| crystal | space group | system | functional | result |
|---|---|---|---|---|
| CaTiTeO6 | P312, no. 149 | - | DD-r2SCANH | calculated band gap 5.4 eV |
| Mg2Zn2S3Te | P3m1 | on the lattice of Cd2Zn2S3Te | r2SCANh | calculated smallest direct gap 1.122 eV |